DFT results

PW6B95-D3(BJ)//ωB97X-D3(BJ) predicts that the reactant complex for gas-phase abstraction from WF6 by CH3 to give WF5 and CH3F (S = 1/2) (remark: not checked against measurements; strong spin-orbit coupling is left out) has a relative enthalpy at 298 K (vs. separated reactants) of -1.0 kJ/mol.
PW6B95-D3(BJ)//ωB97X-D3(BJ) gives the reactant complex of the gas-phase ligand exchange Pt(CH3)2(cod) + AlCl3 → Pt(CH3)(cod)Cl + Al(CH3)Cl2 (singlet; cod: 1,5-cyclooctadiene) (remark: not checked against measurements) a relative enthalpy at 298 K (vs. separated reactants) of -111.8 kJ/mol.
ωB97M-V//ωB97X-D3(BJ) predicts that the Pt(CH3)2···NH3 precursor complex on the gas-phase oxidative-addition pathway to PtH(CH3)2(NH2) (spin singlet) (remark: not checked against measurements) has a relative enthalpy at 298 K (vs. separated reactants) of -94.6 kJ/mol.
PW6B95-D3(BJ)//ωB97X-D3(BJ) gives an intermediate in the insertion reaction HfCl4 + SiF2 → Hf(SiClF2)Cl3 in the gas phase (2S+1 = 1, both reactant-side and product-side bonds present) (remark: not checked against measurements) a relative enthalpy at 298 K (vs. separated reactants) of -52.8 kJ/mol.
ωB97M-V//ωB97X-D3(BJ) predicts that an intermediate of the gas-phase abstraction NiCl2 + CH3 → NiCl + CH3Cl (doublet, with both the old and the new bonds) (remark: not checked against measurements; spin-contaminated) has a relative enthalpy at 298 K (vs. separated reactants) of -106.3 kJ/mol.
PBE0-D3(BJ)//ωB97X-D3(BJ) predicts that the pre-reactive complex for gas-phase ligand exchange between MoF6 and SiH3N(CH3)2 to give Mo(N(CH3)2)F5 and SiH3F (spin singlet) (remark: not checked against measurements) has a relative enthalpy at 298 K (vs. separated reactants) of -29.3 kJ/mol.
ωB97M-V//ωB97X-D3(BJ) predicts that the reactant complex of the gas-phase abstraction RuCl2(CO)3 + SiH3 → RuCl(CO)3 + SiH3Cl (doublet) (remark: not checked against measurements) has a relative enthalpy at 298 K (vs. separated reactants) of -129.7 kJ/mol.
PBE0-D3(BJ)//ωB97X-D3(BJ) predicts that the pre-reaction complex of the gas-phase protolysis RhCl3 + N2H4 → Rh(NH2NH)Cl2 + HCl (spin singlet) (remark: not checked against measurements; a ground state's spin is unsure) has a relative enthalpy at 298 K (vs. separated reactants) of -189.4 kJ/mol.
ωB97M-V//ωB97X-D3(BJ) predicts that the product complex in the Zr(SiHCl2)Cl3 + HCl silylation channel of the gas-phase ZrCl4 + SiH2Cl2 reaction (spin singlet) (remark: not checked against measurements) has a relative enthalpy at 298 K (vs. separated reactants) of 155.9 kJ/mol.
r2SCAN-D4//ωB97X-D3(BJ) gives the encounter complex of MoCl5 and Si(O)(OSiH3)2 on the gas-phase pathway to Mo(OSiCl(OSiH3)2)Cl4 (doublet; second reactant: a molecular model of a silanone, which is an Si=O; surface modeled: silica) (remark: not checked against measurements) a relative enthalpy at 298 K (vs. separated reactants) of -67.4 kJ/mol.
PW6B95-D3(BJ)//ωB97X-D3(BJ) gives the product complex of the gas-phase protolysis Pt(MeCp)(CH3)3 + CH3OH → Pt(CH3O)(CH3)3 + MeCpH (singlet; MeCpH: 1-methylcyclopentadiene) (remark: not checked against measurements) a relative enthalpy at 298 K (vs. separated reactants) of 73.9 kJ/mol.
PBE0-D3(BJ)//ωB97X-D3(BJ) predicts that the pre-reaction complex in the gas-phase reaction of Al(CH3)3 with cyclo[NHSiH2NHSiH2] to give Al(NHSiH2NHSiH2CH3)(CH3)2 (singlet; second reactant: a molecular model of a silazane ring of two Si; surface modeled: silicon nitride) (remark: not checked against measurements; a structure keeps a stray imaginary mode) has a relative enthalpy at 298 K (vs. separated reactants) of -88.1 kJ/mol.
r2SCAN-D4//ωB97X-D3(BJ) gives an intermediate minimum on the potential energy surface for the gas-phase ligand exchange TaBr5 + AlH(CH3)2 → TaHBr4 + Al(CH3)2Br (2S+1 = 1, both reactant-side and product-side bonds present) (remark: not checked against measurements) a relative enthalpy at 298 K (vs. separated reactants) of -134.6 kJ/mol.
PBE0-D3(BJ)//ωB97X-D3(BJ) predicts that the reactant complex of the gas-phase ligand exchange SiH(N(CH3)2)3 + Al(CH3)3 → Si(CH3)(N(CH3)2)3 + AlH(CH3)2 (spin singlet) (remark: not checked against measurements) has a relative enthalpy at 298 K (vs. separated reactants) of -78.3 kJ/mol.
ωB97M-V//ωB97X-D3(BJ) predicts that the product complex of the gas-phase silylation Ru(MeCp)2 + SiH4 → Ru(MeCp)(SiH3) + MeCpH (singlet; MeCpH: 1-methylcyclopentadiene) (remark: not checked against measurements) has a relative enthalpy at 298 K (vs. separated reactants) of 45.7 kJ/mol.
ωB97M-V//ωB97X-D3(BJ) predicts that the product complex of the vapor-phase ligand redistribution InF3 + AlCl3 → InClF2 + AlCl2F (spin singlet) (remark: not checked against measurements) has a relative enthalpy at 298 K (vs. separated reactants) of -295.9 kJ/mol.